Mg2NiF6 (P-31m) / r2SCAN+U / heat of formation: -3.29 eV/atom